{"compound": "prereactive complex in the gas-phase abstraction reaction of NbF5 with SiCl3 forming NbF4 and SiCl3F", "system": "doublet state", "method": "ωB97X-D3(BJ)", "r_Nb–F (bond cleaved in the reaction) [Å]": 1.88, "Nb–F Mayer BO (bond cleaved in the reaction)": 0.85, "silicon–fluorine distance for the bond that the reaction forms [Å]": 2.84, "Si–F Mayer BO (bond made in the reaction)": 0.04}
{"compound": "gaseous NbFCl4⁻", "system": "doublet, anion of: tetrachlorofluoroniobium", "method": "ωB97X-D3(BJ)", "Nb–F separation [Å]": 1.855, "center-to-ligand d_min(Nb–Cl) [Å]": 2.330, "longest Nb(center)–Cl(ligand) distance [Å]": 2.411, "smallest Cl–Nb–Cl valence angle [deg]": 90, "largest ∠Cl–Nb–Cl [deg]": 178, "minimum Cl-Nb-F angle [deg]": 89}
{"compound": "silylation channel of the gas-phase NbF5 + SiHCl3 reaction leading to Nb(SiCl3)F4 + HF", "method": "ωB97X-D3(BJ)", "Nb–F interatomic distance for the bond that reacts in the first reactant [Å]": 1.87, "Mayer's bond order for the reacting niobium-fluorine bond in the first-listed reactant": 0.93, "q_Hirshfeld(Nb) in the first reactant [e]": 1.16, "r(H-Si) for the reacting bond of reactant 2 [Å]": 1.47, "Mayer bond order of the reacting H-Si bond in the second reactant": 0.94}
{"compound": "gas-phase reaction between NbF5 and CH3 yielding NbF4 and CH3F by abstraction", "method": "ωB97X-D3(BJ)", "Nb–F interatomic distance for the bond that reacts in the first reactant [Å]": 1.87, "Mayer's bond order for the reacting niobium-fluorine bond in the first-listed reactant": 0.93, "q_Hirshfeld(Nb) in the first reactant [e]": 1.16}